First-principles data

formula; system; method; remark; magnitude of the static lattice energy (vibrations neglected) [kJ mol⁻¹]; ΔH_subl at T = 298 K [kJ mol⁻¹]; D4 vdW part of the vibrationless sublimation energy [kJ mol⁻¹]
solid Zn(tmeda)Cl2; P21/c phase, molecular solid, 4 formula units in each primitive cell; PBE0-D4//rev-vdW-DF2; the same calculation in rev-vdW-DF2 missed its lab check on differences between like compounds; 119.2; 113.4; 78.1